Calculated properties

According to HSE06+rVV10 on r²SCAN+rVV10 geometries, one Ag atom on a free-standing 1H-MoSe$_2$ monolayer with a top-bottom Se vacancy pair at the closest possible separation (remark: the same calculation in r2SCAN+rVV10 missed its lab check) has a binding energy (at its deepest site, against the free atom, positive if bound) of 2.56 eV, an energy relative to the free atom (at the transition state for passing through) of -0.31 eV, an energy relative to an adatom on the pristine sheet (at its deepest site) of -1.83 eV and an energy relative to an adatom on the pristine sheet (at the transition state for passing through) of 0.42 eV.
At the ωB97M-V//ωB97X-D3(BJ) level, the gas-phase dissociation FeOCl⁺ → FeCl + O⁺ (remark: not checked against measurements; the double hybrid and the other functionals disagree; a ground state's spin is unsure) shows a dissociation energy at 0 K of 7.72 eV.
At the HSE06 level, oxygen vacancy near the Al$_2$O$_3$/Al$_{0.25}$Ga$_{0.75}$N(0001) interface (1.7 Å into the amorphous Al2O3 from interface 2, the N face, (000-1), of Al0.25Ga0.75N against Al2O3, at a site bonded to 3 Al) (remark: one site in one model; shallow levels aren't counted; the defect moves or rebonds away from this site; a lower structure may be missing) shows a stable charge with the Fermi level at the VBM of Al0.25Ga0.75N of 2 e and a stable charge with the Fermi level at the CBM of Al0.25Ga0.75N of 0.00 e.
At the PBE0-D3(BJ)//ωB97X-D3(BJ) level, the reaction SeOCl(g) → SeCl(g) + O(g) (remark: not checked against measurements) shows a bond dissociation energy at 0 K of 3.94 eV.
According to transition-state theory on rev-vdW-DF2//r²SCAN+rVV10, the reaction C4H11O3Si* + H* → Si(nBu)(OH)3 at a full inhibitor layer of butyltrihydroxysilane (bound by Si(nBu)(OH)3 + OH* → SiC4H11O3* + H2O; 3.6 per nm²) on amorphous Al$_2$O$_3$ surface with an OH density of 7.2 nm⁻² (1.11 nm² cell) (remark: r2SCAN+rVV10 missed its lab check on layers' densities and losses; one patch of a glass that a learned potential made; the slab has a lower form; with estimated vibrations) has a log10 of the net rate per site in s⁻¹, ignoring competing reactions (150 °C) of -11.2, a log10 of the net rate per site in s⁻¹, ignoring competing reactions (250 °C) of -5.4, a log10 of the net rate per site in s⁻¹, ignoring competing reactions (350 °C) of -1.4 and a log10 of the net rate per site in s⁻¹, ignoring competing reactions (450 °C) of 1.4.
According to r²SCAN+rVV10, Cl substituting for Sc at the coincidence interface of Al3Sc(111) with two sheets of graphene (one solute atom per 0.87 nm², matched at 3:16 surface cells, rotated by 30°, graphene strained by 1.8% and 1.8%) (remark: not checked against measurements; an idealized interface, with no sites tried inside the graphene) has a free-surface segregation energy from a substitutional site in bulk Al3Sc (negative if bound) (solute on the Al3Sc fracture surface) of -3.23 eV.
According to HISS, an interstitial O$_2$ molecule in amorphous In-Ga-Zn oxide (In:Ga:Zn = 5:1:3) (at a site beside a void where it rests at charge 0 as a triplet O2 molecule, with O bonded to no metal, and O bonded to no metal) (remark: a learned potential made the glass; not checked against measurements, and a related check on crystals missed; one site in one model; includes a lasting rearrangement of the glass) has a transition level below conduction band (0/-2) of 0.51 eV and a transition level below conduction band (-1/-2) of 0.17 eV.
At the r2SCAN level, Sc on Cu's site at the coherent twin boundary on (111) in Cu (Fm-3m) shows a Bader charge of Sc (on the site nearest the fault plane) of 1.52 e, a distance from Sc to its nearest atom (on the site nearest the fault plane) of 2.604 Å, a Bader charge of Sc (far from the fault) of 1.51 e, a distance from Sc to its nearest atom (far from the fault) of 2.602 Å and a relaxation volume (far from the fault) of 9.4 Å³.
According to a collision-limit estimate on CCSD(T)//PBE0-D3(BJ), the gas-phase reaction ScCl3(py) → ScCl3 + pyridine (py: pyridine) (remark: not checked against measurements) has a log10 of an upper bound on the high-pressure rate constant in s⁻¹ (200 °C) of -2.4, a log10 of an upper bound on the high-pressure rate constant in s⁻¹ (300 °C) of 1.1 and a log10 of an upper bound on the high-pressure rate constant in s⁻¹ (400 °C) of 3.5.
According to rev-vdW-DF2, W(CO)$_6$ on an otherwise clean Mo(110) surface (coverage 0.89 per nm², intact) (remark: partly dissociated, with a bond stretched by over 18%) has a shortest bond from adsorbate W to surface Mo of 2.71 Å.
At the CCSD(T)//PBE0-D3(BJ) level, the gas-phase reaction Hf(NiPr2)(OMe)3 → Hf(NHiPr)(OMe)3 + propene (remark: not checked against measurements) shows an activation enthalpy at 298 K (one step) of 281.3 kJ/mol.
At the r²SCAN+rVV10 level, wurtzite AlN with Gd on 16.7% of the cation sites ((0001) film at -2% biaxial strain, one quasi-random Al40Gd8N48 cell) shows an effective coordination number of Al of 4.0, a mean bond length of Al of 1.892 Å, an effective coordination number of Gd of 4.0, a mean bond length of Gd of 2.218 Å, an effective coordination number of N of 3.6 and a mean bond length of N of 1.906 Å.
According to r2SCAN, Te at the O position in quartz (SiO$_2$) (P3$_2$21) (net spin 2 μB at charge +2 and 1 μB at charge +1, in a metastable form at charge +1) has a mass-weighted displacement ΔQ between the charge states (+2/+1) of 7.53 amu^½ Å and a largest displacement of an atom between the charge states (+2/+1) of 1.03 Å.
At the r²SCAN-D4//ωB97X-D3(BJ) level, dissociative electron capture by gaseous AsFCl$_2$ to give AsFCl + Cl⁻ (remark: not checked against measurements) shows a thermochemical threshold energy at 0 K of -0.23 eV.
According to PBEsol at r²SCAN's lattice, the C–F complex (C$_\text{Si}$–F$_\text{i}$) in diamond cubic Si (Fd$\bar{3}$m) (charge -1, Cs but nearly C2v symmetry) has a mean distance from C to 2 Si neighbours (for the defect's C, 64-site cell, one k-point) of 1.976 Å and a bond length F-Si (the shortest at the defect, 64-site cell, one k-point) of 1.859 Å.
According to B3LYP-D4/C-PCM, aq. HO$_2$⁻ oxidation of SiH$_2$(OH)-SiH$_2$SiH$_3$ (Si-Si bond, Si cluster model) (3 further explicit waters, etchant at 1 mol/L, multistep oxidation) (remark: this method missed its lab check) has a Gibbs energy rise at 25 °C (between the two points that set ωB97M-V's barrier) of 35.2 kJ/mol.